DFT results

Within r2SCAN+rVV10, Be2GaAlSbAsTe2 (P21) is found to have an average volume per atom of 24 Å³ per atom. Within r2SCAN+rVV10, CsSrPt₄Sn₄ (P4/mmm, no. 123) is found to have an average volume per atom of 26 Å³ per atom. Within r2SCAN meta-GGA, Li₄CdZnIn₄Se₄S₆ (P2₁/m, no. 11) is found to have a modulus of rigidity (G) of 16 GPa and an E-modulus of 41 GPa. Within r2SCAN+rVV10, the (0 1 1) surface of molybdenum trisulphide (MoS₃) (Ama2, no. 40) is found to have a surface energy of 0.1 J m⁻². Within r2SCAN meta-GGA, Zn3Ge5Re4O6N10 (R3m) is found to have an ε_∞ (r2SCAN) of 7.16. Within r2SCAN meta-GGA, Dy₅Tm₃Ir₂In₂ (F-43m, no. 216) is found to have a B_0 of 72 GPa. La₃N₄H₃ (P2/m, no. 10) was studied in r2SCAN meta-GGA, where its formation energy equals -1.1 eV atom⁻¹. Mo₅Os₄Ir₁₅ (C2/m, no. 12) was studied in r2SCAN meta-GGA, where its average volume per atom equals 14 Å³ per atom. Within r2SCAN meta-GGA, Rb2MgMn2ZnAs4 (C222) is found to have a volumetric mass density of 4.34 g/cm³, a formation energy with respect to competing phases of 30 meV atom⁻¹, an E_coh per atom of 2.86 eV atom⁻¹ and a D(E_F) of 0.32 per eV per atom. Within r2SCAN+rVV10, Ba₂RhGa (R3m, no. 160) is found to have a B_0 of 20 GPa. Ba3Ti2O7 (I4/mmm) was studied in r2SCAN+U, where its net spin moment equals 0.0 μB per atom. A neutral V_Fe center in MnFe₅Si₄ (C2/m, no. 12) was studied in r2SCAN meta-GGA, where its total magnetic moment difference (cell with one vacancy minus perfect cell) equals 0.49 Bohr magnetons.